compound  space group  case  method  remark  HOMO–LUMO gap at the maximum r2SCAN stress (zero if the dopant introduces carriers) [eV]
Ge (germanium)  Fd3̄m  ordered alloy with Se on 1 of 16 Ge sites, neutral Ge15Se cell of symmetry F-43m, in shear on (111) along [11-2], other stresses relaxed  HSE06 on r²SCAN geometries  on a coarse k-mesh that may miss the band edges  0.00